[r²SCAN] α-TeO2 (P41212), (101) facet: valence band maximum below the vacuum level = 6.35 eV
[r²SCAN] RhSc3O6 (R-3), (21-34) facet: valence band maximum below the vacuum level = 4.45 eV
[r²SCAN+rVV10] PbInTeI (C2/m), (100) surface: valence band maximum below the vacuum level = 4.44 eV
[r²SCAN+U+rVV10] Cu2O (C2/m), (401) facet: valence band maximum below the vacuum level = 6.02 eV; vs measured: Cu2O (Pn-3m): ionisation energy = 5.15 eV (photoemission threshold)
[r²SCAN] Hg6Si2O7 (C2/m), (010) facet: valence band maximum below the vacuum level = 5.86 eV
[r²SCAN+rVV10] GeS2 (P42/nmc), (001) facet: valence band maximum below the vacuum level = 5.94 eV
[r²SCAN] RhBa24Sb5I30 (C2/m), (100) facet: valence band maximum below the vacuum level = 4.28 eV
[r²SCAN] Bi3YO6 (Ia-3), (111) facet: valence band maximum below the vacuum level = 5.06 eV
[r²SCAN+U] Al2MnNiBe2O8 (P21/c), (112) facet: valence band maximum below the vacuum level = 6.62 eV
[r²SCAN+rVV10] ZnTl2Cl4 (Pnma), (001) facet: valence band maximum below the vacuum level = 6.81 eV
[r²SCAN+rVV10] Mg3SeS2 (Immm), (130) facet: valence band maximum below the vacuum level = 5.67 eV
[r²SCAN] MoSi2N4 (P63/mmc), (0001) facet: valence band maximum below the vacuum level = 5.37 eV
[r²SCAN] Cd3SiO5 (P4/nmm), (101) facet: valence band maximum below the vacuum level = 5.99 eV
[r²SCAN+rVV10] ZnMoTeO6 (P21212), (001) surface: valence band maximum below the vacuum level = 8.13 eV
[r²SCAN] Al4InN5 (Cmc21), (010) facet: valence band maximum below the vacuum level = 5.50 eV
[r²SCAN+rVV10] Na2SeS (P-3m1), (10-10) facet: valence band maximum below the vacuum level = 3.41 eV
[r²SCAN+U+rVV10] Ca2Mo3O8 (P-1), (010) surface: valence band maximum below the vacuum level = 4.81 eV
[r²SCAN+rVV10] Al5As3Se3 (Cm), (010) facet: valence band maximum below the vacuum level = 5.46 eV
[r²SCAN] SmCN2Cl (P21/m), (001) facet (remark: 4f levels left out): valence band maximum below the vacuum level = 7.75 eV
[r²SCAN] cubic W2HfO8, (100) facet: valence band maximum below the vacuum level = 8.56 eV
[r²SCAN] Mg3Sc2GeS4 (C2/m), (201) surface: valence band maximum below the vacuum level = 4.26 eV
[r²SCAN+rVV10] In2ZnSiP4 (I-42m), (102) facet: valence band maximum below the vacuum level = 5.58 eV
[r²SCAN+U+rVV10] PtMnI4 (P42/mcm), (110) facet: valence band maximum below the vacuum level = 5.93 eV
[r²SCAN+U+rVV10] Cr4Ge2O9Cl2 (P321), (0001) facet: valence band maximum below the vacuum level = 7.10 eV
[r²SCAN+U] SnCu6O8 (Fm-3m), (110) facet: valence band maximum below the vacuum level = 5.55 eV
[r²SCAN] IrLaSrH6Te (P2/m), (110) facet: valence band maximum below the vacuum level = 5.24 eV
[r²SCAN] IrAl5Bi6Te6O36 (P321), (10-12) facet: valence band maximum below the vacuum level = 6.07 eV
[r²SCAN+rVV10] NiCs2Te2 (Cmmm), (110) facet, no spin: valence band maximum below the vacuum level = 2.77 eV
[r²SCAN] Lu2BaO4 (Pnma), (100) facet: valence band maximum below the vacuum level = 3.02 eV
[r²SCAN] Ba5O4Te (Cmcm), (113) facet: valence band maximum below the vacuum level = 3.55 eV
[r²SCAN] InCaN (P63mc), (10-10) facet: valence band maximum below the vacuum level = 3.59 eV
[r²SCAN+rVV10] Ga4HgAs4Se (R3m), (11-20) facet: valence band maximum below the vacuum level = 5.33 eV